DFT (r2SCAN) run on Y₄Si₃ [#220], species: N2 O2 finished: energy released on N₂ uptake = 6.97 eV per molecule, gravimetric N₂ uptake in the first step = 3.2 %, energy released on O₂ uptake = 12.33 eV per molecule, gravimetric O₂ uptake in the first step = 5.5 %